At the HSE06+D3 level, solid hydrogen peroxide (HO) (P41212) (remark: doubtful: two programs disagree under rVV10) shows a lattice constant a of 4.033 Å. Measurements on HO (P41212) find a = 4.06, c = 8 Å (tetragonal, below -0.9 C).